Our DFT code (r²SCAN) gives WS2, doped with 10^20.61 cm⁻³ Nb, grown at 1100 °C with anion share 0.8 a log10 of the p-type carrier density in 1/cm³ of 20.61 and a supersaturation expressed as a chemical potential difference of -0.200 eV.
VASP (PBEsol with hybrid band edges) gives SnS, doped with 10^19.72 cm⁻³ Na, grown at 550 °C with anion share 1 and 10^−2 bar of hydrogen, annealed at 250 °C (remark: hydrogen from H2 or its compound with the anion, whichever gives it the lower chemical potential) a log10 of the p-type carrier density in 1/cm³ of 19.76, a log10(compensating charge concentration [cm^-3]) of 14.12 and a supersaturation expressed as a chemical potential difference of -0.235 eV.
Our DFT code (r²SCAN) gives Al/Ge co-doped 4H-SiC (N_Al = 10^20.2 cm⁻³, N_Ge = 10^19.8 cm⁻³, T_growth = 2075 °C, anion share = 0.9) a log10 of the p-type carrier density in 1/cm³ of 19.77, an E_A − E_V of 0.160 eV, a log10(compensating charge concentration [cm^-3]) of 15.82 and a supersaturation expressed as a chemical potential difference of -0.342 eV.
VASP (PBEsol with hybrid band edges) predicts that beryllium-doped GaAs with a dopant concentration of 10^19.08 cm⁻³, annealed at 475 °C after growth at 800 °C, an anion share of 0.37 and a hydrogen partial pressure of 10^−1 bar has a log10 of the p-type carrier density in 1/cm³ of 19.08, an E_A − E_V of 0.0202 eV, a log10(compensating charge concentration [cm^-3]) of 14.96 and a supersaturation expressed as a chemical potential difference of -0.315 eV.
VASP (PBEsol with hybrid band edges) gives GaSb, doped with 10^20.53 cm⁻³ Zn, grown at 700 °C with anion share 0.8 a log10 of the p-type carrier density in 1/cm³ of 20.51 and an E_A − E_V of 0.0107 eV.
VASP (PBEsol with hybrid band edges) predicts that Na-doped SnO (10^19.7 cm⁻³) grown at 270 °C with an anion share of 1 has a log10 of the p-type carrier density in 1/cm³ of 19.61 and a log10(compensating charge concentration [cm^-3]) of 14.35.
Our DFT code (r²SCAN) gives diamond (C), doped with 10^20.35 cm⁻³ B, grown at 1700 °C with 10^−1 bar of hydrogen, annealed at 700 °C (remark: hydrogen from H2 or its compound with the anion, whichever gives it the lower chemical potential) a log10 of the p-type carrier density in 1/cm³ of 20.35, a log10 of the solid solubility limit in atoms/cm³ of 20.28 and a supersaturation expressed as a chemical potential difference of 0.0559 eV.
HSE06 defect energies in mass action predicts that 4H-SiC, doped with 10^18.35 cm⁻³ Al, grown at 1600 °C with anion share 1 and 10^−4 bar of hydrogen, annealed at 1600 °C (remark: hydrogen from H2 or its compound with the anion, whichever gives it the lower chemical potential) has a log10 of the p-type carrier density in 1/cm³ of 17.30, a log10(compensating charge concentration [cm^-3]) of 12.67, a log10 of the solid solubility limit in atoms/cm³ of 19.47 and a supersaturation expressed as a chemical potential difference of -0.790 eV.
HSE (33% exact exchange) defect energies in mass action gives Na-doped SnSe (10^18.9 cm⁻³) grown at 570 °C with an anion share of 1 a log10 of the p-type carrier density in 1/cm³ of 19.42, a log10(compensating charge concentration [cm^-3]) of 15.16 and a supersaturation expressed as a chemical potential difference of -0.217 eV.
HSE (33% exact exchange) defect energies in mass action gives Tl-doped SnO (10^17.5 cm⁻³) grown at 450 °C with an anion share of 1 a log10 of the p-type carrier density in 1/cm³ of 17.48, a log10(compensating charge concentration [cm^-3]) of 12.06 and a supersaturation expressed as a chemical potential difference of -0.190 eV.
Our DFT code (r²SCAN) predicts that GaSe, doped with 10^16.6 cm⁻³ Cd, grown at 700 °C with anion share 0.9 has a log10 of the p-type carrier density in 1/cm³ of 16.44, a log10(compensating charge concentration [cm^-3]) of 12.49, a log10 of the solid solubility limit in atoms/cm³ of 17.44 and a supersaturation expressed as a chemical potential difference of -0.258 eV.
VASP (PBEsol with hybrid band edges) predicts that Zn-doped CuI (10^15 cm⁻³) grown at 300 °C with an anion share of 1 has a log10 of the p-type carrier density in 1/cm³ of 19.34 and a log10(compensating charge concentration [cm^-3]) of 17.39.